Calculated properties

r²SCAN-D4/SMD//B3LYP-D4 predicts that the aqueous reaction SiH2F2 + H2O → SiHF2(OH) + H2 (undissociated molecules at 1 mol/L in pure water, no explicit solvent) (remark: checked against only a few measurements) has a change in Gibbs energy on reaction at 25 °C of -103.0 kJ/mol. r²SCAN+rVV10 predicts that a free-standing (101̄0)-cut membrane of corundum-structured Al₂O₃ (R3̄c) comprising 12 cationic layers (reference cell for hkl: 4.8 × 4.8 × 13.0 Å, adsorbate loading per face: 3 HF per 62 Å²) (remark: not checked against measurements) has a separation of cation layers 1 and 2 (layer 1 outermost, mean of the two faces) of 1.384 Å, a separation of cation layers 2 and 3 (layer 1 outermost, mean of the two faces) of 1.404 Å, a separation of cation layers 3 and 4 (layer 1 outermost, mean of the two faces) of 1.363 Å, a separation of cation layers 4 and 5 (layer 1 outermost, mean of the two faces) of 1.375 Å, a separation of cation layers 5 and 6 (layer 1 outermost, mean of the two faces) of 1.369 Å and a separation of cation layers 6 and 7 (layer 1 outermost, mean of the two faces) of 1.375 Å. HSE06 ΔSCF on r²SCAN geometries predicts that a Zn atom (neighbours O at 1.86, 1.87, 1.94 and 2.34 Å; nearest metal In at 3.03 Å) in melt-quenched amorphous InGaZnO₄ (quench rate 270 K/ps) (pristine structure from quench run 8) (remark: not checked against measurements; a learned potential made the glass) has a XPS chemical shift ΔE_b of the Zn 2p level relative to its mean in the defect-free film of -0.10 eV. transition-state theory on r²SCAN+rVV10 predicts that the reaction Ru(tmm)(CO)3 → Ru(tmm)(CO)2* + CO* (Ru(tmm)(CO)3 = tricarbonyl(trimethylenemethane)ruthenium) at a full inhibitor layer of aniline (bound by aniline → C6H6N* + H*; 4.5 per nm²), less one molecule per cell, on bare C54-TiSi2(001) (1.57 nm² cell, gas at 10 Pa) (remark: not checked against measurements; a spectator ligand has slipped on or left its metal; from a constrained structure, not a true saddle; other bonds change too; the inhibitors move aside, over an unknown barrier; the product can fall back, so it assumes a further step that takes 1 s; the slab has a lower form; the top may be a constrained point on the way into the layer; with estimated vibrations) has a log10 of the net turnover frequency in s⁻¹ at 150 °C, neglecting competing reactions of -19.5, a log10 of the net turnover frequency in s⁻¹ at 250 °C, neglecting competing reactions of -18.7 and a log10 of the net turnover frequency in s⁻¹ at 350 °C, neglecting competing reactions of -18.2. r²SCAN+rVV10 predicts that a wurtzite Al₀.₇₅Sc₀.₂₅N(0001) film sandwiched between Si-terminated NiSi₂(111) electrodes under short-circuit conditions (8 cation planes thick, ordered alloy with zigzag chains of the rarer cation, fluorite-type NiSi2 strained to fit the film, abrupt single-domain model) (remark: not checked against measurements) has a bulk-normalized out-of-plane polarization at the film's midplane of 99 %. transition-state theory on r²SCAN+rVV10 predicts that Hf(NO3)4 adsorbed on TiN(111) + 1 ML O (next-layer N sites) + 1/3 ML H (on O) (0.93 nm² of surface per supercell) (remark: not checked against measurements; includes a rearrangement of the surface) has an Arrhenius activation energy for molecular desorption (250 °C) of 1.88 eV, a log10 of the attempt frequency for molecular desorption in s⁻¹ at 250 °C of 20.2, a log10 of the rate coefficient for molecular desorption in s⁻¹ at 150 °C of -2.1, a log10 of the rate coefficient for molecular desorption in s⁻¹ at 250 °C of 2.2, a log10 of the rate coefficient for molecular desorption in s⁻¹ at 350 °C of 5.0 and a log10 of the rate coefficient for molecular desorption in s⁻¹ at 450 °C of 7.1. harmonic transition-state theory on optB88-vdW//rev-vdW-DF2 gives CN* dissociation to C* and N* on the Ni/Si termination of NiSi(111) (remark: the same calculation in rev-vdW-DF2 missed its lab check on barriers; the surface itself rearranges) a 300 °C reverse rate constant per site at unit coverages, log10(k/s⁻¹) of 0.4. B2GP-PLYP-D3(BJ)//ωB97X-D3(BJ) predicts that the dissociative (e,2e) ionization of gas-phase RhF(CO)₂ to CO⁺ and neutral RhF(CO) (remark: not checked against measurements; a ground state's spin is unsure) has a reaction threshold energy from thermochemistry at 0 K of 16.09 eV. r²SCAN-D4//ωB97X-D3(BJ) gives the gas-phase dissociative electron attachment e⁻ + FeCpCl(CO)2 → FeCp(CO)2⁻ + Cl (remark: not checked against measurements; the double hybrid and the other functionals disagree) a reaction threshold energy from thermochemistry at 0 K of 1.58 eV. r²SCAN+rVV10 predicts that a free-standing (101) film of 5 cation layers cut from tetragonal (P42/nmc) ZrO2 (indexed on a 3.6 × 3.6 × 5.2 Å cell, at +3% biaxial strain, bare) (remark: not checked against measurements) has a parent-crystal energy at the film's strain, referenced to the bulk monoclinic P21/c phase at zero strain of 101.0 meV per cation. HISS predicts that N_O in amorphous In-Ga-Zn-O (In:Ga:Zn = 3:2:1) (O site, originally CN = 3 with r(O–In) = 2.08, 2.13, 2.27 Å, E_C − E_F = 0, w.r.t. ½N₂ and ½O₂) (remark: a learned potential made the glass; not checked against measurements, and a related check on crystals missed; one site in one model) has a formation energy in charge state +1 of 5.56 eV and a formation energy in charge state -1 of 3.43 eV. DFT (r2SCAN) predicts that a free-standing (110) nanofilm (thickness 3 nm) of iridium (Ir) [Fm3̄m] (decomposed using atomic-sphere projections, conduction along [11̄0] at 300 K, film of 22 atomic planes) has a relative surface-state contribution to the ballistic conductance (states with over 75% weight within 5 Å of the surface) of 6 %. PBEsol ΔSCF on r²SCAN+rVV10 geometries predicts that a Ga atom (in ClGa; bonded to Cl, and to 3 Cu of the surface) of reacted GaCl3 (split into ClGa (on Cu) and 2 × Cl (on Cu)) on clean Cu(111) surface (areal coverage of 1.14 per square nanometer) (remark: its lab check passed, but had no case like this; its calibration, in a metal, may not carry over; other products may be lower) has a Ga 2p3/2 binding energy (referenced to the Fermi level, calibrated to one measured line) of 1116.86 eV. transition-state theory on rev-vdW-DF2//r²SCAN+rVV10 gives the reaction [CHO2]* + Ru(EtCp)2 → EtCp* + [CHO2]Ru(EtCp) (Ru(EtCp)2 = bis(ethylcyclopentadienyl)ruthenium) at a full inhibitor layer of HCOOH (bound by HCOOH + OH* → CHO2* + H2O; 4.1 per nm²) on amorphous SiO₂ film surface with an areal OH density of 4.1/nm² (1.45 nm² periodic slab, gas held at 10 Pa) (remark: not checked against measurements; from a constrained structure, not a true saddle; one patch of a glass that a learned potential made; the slab has a lower form; with estimated vibrations) a log10 of the net turnover frequency in s⁻¹ at 150 °C, neglecting competing reactions of -35.1, a log10 of the net turnover frequency in s⁻¹ at 250 °C, neglecting competing reactions of -29.0 and a log10 of the net turnover frequency in s⁻¹ at 350 °C, neglecting competing reactions of -24.9. PBE0-D3(BJ) gives gaseous SbH2Ph a μ of 0.83 D, a HOMO energy, E_HOMO of -7.16 eV, a calculated frontier orbital energy gap of 6.31 eV, a ZPE correction to the electronic energy of 273.0 kJ/mol, a standard entropy S° at 298 K of 372 J/(mol K) and a harmonic wavenumber of the most intense infrared absorption of 1951 cm⁻¹. ωB97M-V//ωB97X-D3(BJ) predicts that the gas-phase reaction CH3CH2SH + cyclo[OSiH2OSiH2] → CH3CH2SSiH2OSiH2OH (second reactant: a molecular model of a siloxane ring of two Si; surface modeled: silica) has an Eckart tunneling coefficient of the highest-lying transition state at 100 °C of 1.8, an Eckart tunneling coefficient of the highest-lying transition state at 200 °C of 1.4, an Eckart tunneling coefficient of the highest-lying transition state at 300 °C of 1.3 and an Eckart tunneling coefficient of the highest-lying transition state at 400 °C of 1.2. DFT (r2SCAN) gives polar o-HfO₂ with 12.5% of the cations replaced by Bi and 3.12% of the O sites left vacant as compensation (σ = 0, single SQS configuration, Hf₂₈Bi₄O₆₂) a mean static k value at fixed strain of 24.7, a clamped static relative permittivity along a (long axis) of 21.9, a b-axis static k value at fixed strain of 25.6 and a static dielectric constant along the polar c axis at fixed strain of 26.8. PBE0-D3(BJ)//ωB97X-D3(BJ) predicts that the gas-phase dissociative electron attachment e⁻ + SiF(OEt) → SiF + OEt⁻ (remark: not checked against measurements) has a reaction threshold energy from thermochemistry at 0 K of 3.25 eV. PBEsol ΔSCF on r²SCAN geometries gives Ti on Ga's site in wurtzite GaN [P63mc] (charge +1, atom: Ga with 4 N at 1.94 to 1.99 Å, 3.2 Å from the defect) (remark: such values missed their lab check, which had only other elements) a Ga 2p XPS chemical shift relative to the defect-free host of 0.46 eV. LAK on r²SCAN geometries gives an O atom (bonded to 1 In and 2 Zn; 2.90 Å from the defect) at interstitial H (charge -1; as H on metal; nearest metals Zn at 1.8 Å, In at 1.9 Å, Zn at 2.4 Å, In at 3.3 Å and Zn at 3.4 Å) in In-Ga-Zn oxide (amorphous, 2:1:2 metal atomic ratio) (remark: such values missed their lab check; a learned potential made the glass; usually not the lowest form at this charge) a nuclear quadrupole coupling constant C_Q of ¹⁷O of -3.74 MHz. ωB97M(2)//PBE0-D3(BJ) gives the gas-phase reaction ZnMe2(NH3) → ZnMe2 + NH3 (remark: not checked against measurements) a bond dissociation enthalpy at 298 K of 25.8 kJ/mol. a collision-limit estimate on ωB97M-V//PBE0-D3(BJ) predicts that the gas-phase reaction [GaCl2(OH)]2 → 2 GaCl2(OH) (remark: not checked against measurements) has a maximum possible log10 k∞ at 200 °C, k∞ in s⁻¹ of -1.9, a maximum possible log10 k∞ at 300 °C, k∞ in s⁻¹ of 2.0 and a maximum possible log10 k∞ at 400 °C, k∞ in s⁻¹ of 4.7. RPBE//rev-vdW-DF2 gives CH2CH adsorbed on Si-terminated TiSi(210) (axes b < c < a) (remark: the same calculation in rev-vdW-DF2 missed its lab check) a ΔE_form (ref. CH₄(g) and H₂(g)) of 2.48 eV. r²SCAN on r²SCAN+rVV10 geometries gives one Xe atom in Si₄O₅N₂ in the amorphous state (one amorphous cell, at its Si7N2O5 ring bottleneck, nearest atom 1.6 Å from the center in the gas-free matrix, minimum penetrant–matrix distance Xe–O 2.56 Å) (remark: not checked against measurements; a learned potential made the glass) a permeation barrier (highest point on the lowest-barrier path through the glass, relative to the free gas) of 5.88 eV and a bottleneck energy of the easiest diffusion path through the glass, relative to the most stable site of 4.87 eV.